Simulation summary

| crystal | system | method | remark | result |
|---|---|---|---|---|
| bare W(110) | reaction Mo(cht)(CO)3 → Mo(cht)(CO)3* (between the inhibitors; Mo(cht)(CO)3 = tricarbonyl(cycloheptatriene)molybdenum) at a full inhibitor layer of 3-hexyne (bound by hexyne → C6H9* + ½ H2; 3.4 per nm²), less one molecule per cell,, 1.48 nm² cell | rev-vdW-DF2//r2SCAN+rVV10 | not checked against measurements | ΔE, separated reactants → adsorbed products -2.94 eV |
| Na adatom on free-standing 1L 1H-WS2 with one top-face S atom exchanged for O | where it lands from above | r2SCAN+rVV10 | this method missed its lab check | signed height from the midplane of the layer, positive above 3.14 Å |
| aqueous cleavage of the Si-O bond of Si(CH=CH2)(OH)2-OSiH3 (a cluster model of a low-k film or a silane's monolayer) by HF with H3O⁺ | 3 further explicit waters, etchant at 1 mol/L, its parts already together, associative path | LC-ωPBE-D3(BJ)/SMD//B3LYP-D4 | this method missed its lab check; the change with temperature is unreliable | base-10 logarithm of the per-bond Eyring rate in s⁻¹ at 80 °C and a pre-associated etchant concentration of 1 mol L⁻¹ 1.0 |
| gaseous RhI4⁻ | singlet, anion of: rhodium tetraiodide | ωB97X-D3(BJ) | a ground state's spin is unsure | Hirshfeld charge q(Rh) 0.15 e; algebraically smallest Hirshfeld charge of an individual iodine atom -0.36 e; maximum Hirshfeld atomic charge q_max(I) -0.21 e |
| adsorbed SiHCl2 on Ir(111) | - | rev-vdW-DF2 | - | net QTAIM charge on the adsorbate 0.43 e; adsorption-induced work function change at a coverage of one adsorbate per 1.03 nm² -0.15 eV; highest-frequency harmonic mode of the adsorbate 2155 cm⁻¹ |
| amorphous InGaZnO4 bearing 6.9 OH groups per square nanometer | surface In atom (bonded to 4 O, and to C of the adsorbate; 1.4 Å below the adsorbate-free surface's top heavy atom) beside reacted CO (turned into CHO2 (with OH from the slab, on In and Zn)), coverage 0.86 per nm² | r2SCAN on r2SCAN+rVV10 geometries | one small patch, and a learned potential made the glass; the surface is metastable, as it has a lower form; other products may be lower | net Bader charge of the indium atom in the ground state 1.79 e; Bader charge on In in the core-hole state, including the charge of the hole 2.19 e |
| the gas-phase silylation SiH3N(CH3)2 + SiH2Cl2 → CH3N(CH3)SiH2SiHCl2 + H2 | - | transition-state theory with Eckart tunneling on PW6B95-D3(BJ)//ωB97X-D3(BJ) | not checked against measurements | log10 of the high-pressure-limit rate constant (cm³ molecule⁻¹ s⁻¹) at 100 °C -44.0; log10 of the high-pressure-limit rate constant (cm³ molecule⁻¹ s⁻¹) at 200 °C -37.9; log10 of the high-pressure-limit rate constant (cm³ molecule⁻¹ s⁻¹) at 300 °C -34.0; log10 of the high-pressure-limit rate constant (cm³ molecule⁻¹ s⁻¹) at 400 °C -31.2 |
| Mo(110) (clean surface) | full inhibitor layer of trimethoxy(propyl)silane (bound by Si(nPr)(OMe)3 → SiC5H13O2* + CH2O* + ½ H2), 1.54 nm² cell, 2.0 molecules per nm² | r2SCAN+rVV10 | the first product reacted further | ⟨d(Si–Mo)⟩ for bonds to the surface 2.50 Å; ⟨d(O–Mo)⟩ for bonds to the surface 2.25 Å; average Bader partial charge of the largest surface-bound fragment of a molecule -0.42 e; difference in cell dipole moment, inhibited minus uninhibited surface (positive if its positive end points outward) 1.48 e Å |
| P42/nmc-phase HfO2 with 6.25% Al and 3.12% Ce cation substitution, compensated by vacancies on 1.56% of the O sites | stress-free, one quasi-random Hf29Al2CeO63 cell | r2SCAN+rVV10 | not checked against measurements; the tetragonal cell is distorted, and is tetragonal only on average | minimum pseudocubic lattice parameter 5.052 Å; intermediate pseudocubic lattice constant 5.073 Å; largest of the three pseudocubic cell lengths 5.186 Å |
| gas-phase dissociative electron attachment e⁻ + Se(iPr)Cl → Se(iPr)⁻ + Cl | - | r2SCAN-D4//ωB97X-D3(BJ) | not checked against measurements | thermochemical onset at 0 K 0.91 eV |
| Sn-O bond breaking by acid hydrolysis (H3O⁺, aqueous) in the Sn(OH)3-OSn(OH)3 cluster model of SnO2 | 3 further explicit waters, etchant at 1 mol/L, hydrolysis | ωB97M-V/SMD//B3LYP-D4 | this method missed its lab check; the change with temperature is unreliable; the metal has fewer neighbors than in many solids, so may react far more easily than its film; the metal may hold too few waters; ωB97M-V's barriers on metals are below measured ones; forms with a further bridge, which can be much lower, were left out | effective activation Gibbs energy at 80 °C (maximum rise above the lowest preceding minimum, reactants included) 49.5 kJ/mol; log10 of the Eyring rate constant per bond (s⁻¹) at 80 °C and 1 M etchant 5.6; effective activation Gibbs energy at 160 °C (maximum rise above the lowest preceding minimum, reactants included) 50.7 kJ/mol; log10 of the Eyring rate constant per bond (s⁻¹) at 160 °C and 1 M etchant 6.8 |
| hydroxylated monoclinic HfO2(001) surface with a bridging OH density of 7.6 nm⁻² | reaction O-H* + Ti(OiPr)4 → O-Ti(OiPr)3* + iPrOH (first ligand exchange), 1.06 nm² cell | HSE06-D3(BJ)//r2SCAN+rVV10 | r2SCAN+rVV10 missed its lab check on barriers; a lower path may exist | overall activation energy, largest rise from any state to a later one, with desorption included 0.58 eV |